Simulation summary

At the r2SCAN+rVV10 level, α-tricadmium diphosphide in P42/nmc shows an elongation of the Wulff polyhedron of 1, a flatness of the equilibrium crystal habit of 1.02, an area fraction of the dominant facet family in the Wulff shape of 94 %, an average surface energy of the equilibrium crystal shape of 0.54 J/m2, an E_f of a 5 nm nanoparticle of -0.013 eV/atom and an ECS sphericity of 0.87. At the r2SCAN+rVV10 level, Cu2KSe2 in I4/mmm shows an elongation of the Wulff polyhedron of 1, a flatness of the equilibrium crystal habit of 1.305, an average surface energy of the equilibrium crystal shape of 0.43 J/m2, an E_f of a 5 nm nanoparticle of -0.566 eV/atom and an ECS sphericity of 0.88.